DFT results

With PBE+D3(BJ), we obtain for a Br atom occupying a Se lattice site (site 4 of 4) in Pt$_{3}$S$_{2}$Se$_{4}$ in P3m1 (3.57% Br) a unit cell dimension a of 3.711 Å, a c lattice constant of 14.32 Å, an average distance from the dopant site to its 3 nearest neighbors of 2.608 Å and a change in cell volume per atom of 0.535 %.
Calculations on InAl3As4 in Amm2 with DFT (PBEsol) yield a unit cell dimension a of 4.087 Å, a lattice parameter b of 8.177 Å, a c lattice constant of 11.56 Å, a calculated density of 4.260 g/cm^3, a mean nearest-neighbour distance of 2.477 Å and an average distance from In to its 4 nearest neighbors of 2.592 Å.